Calculated properties

We ran ωB97M-V/SMD//B3LYP-D4 on the second intermediate on the aqueous pathway in which H2O2 keeps its O-O bond while breaking the Sc-O bond of the ScF2(H2O)-OSc(OH)2(H2O) cluster representing Sc2O3 (3 further explicit waters, etchant at 1 mol/L, a path on which the metal first binds the new group; at this point: with the bond whole and a new group other than water on the metal) and found that its Wiberg bond order between the central Sc and the leaving O is 0.48, its net atomic charge of the scandium centre from intrinsic atomic orbitals is 1.43 e and its q_IAO(leaving O) is -0.82 e.